Within HSE06 hybrid DFT, AuAt in F-43m, No. 216 (remark: without LO-TO splitting) is found to have a top optical phonon of 55 cm⁻¹.
La2ZnNiSb2 in P-6m2, No. 187 was studied in PET-OMat-S (machine-learned potential) (remark: without LO-TO splitting), where its top optical phonon equals 225 cm⁻¹.
Ca3Sb2S4Te2 in R-3m, No. 166 ((0001) plane strained biaxially by +1.5%) was studied in rVV10 (remark: without LO-TO splitting), where its top optical phonon equals 291 cm⁻¹.
Within DFT-LDA, Cd2Zn2S3Te in R3m, No. 160 (remark: without LO-TO splitting) is found to have a top optical phonon of 338 cm⁻¹.